Formula & Symmetry & Theory & Calculated E_g [eV] \\
\hline
triclinic IrP2O5 & P-1 & r²SCAN+rVV10 & 1.62 \\
MgPdV2O6 & C2/m & r²SCAN+U & 0.08 \\
monoclinic Ga3SbSeS2 & Cm & r²SCAN+rVV10 & 0.51 \\
RaRhCuH6 & P63/m & r²SCAN+rVV10 & 1.27 \\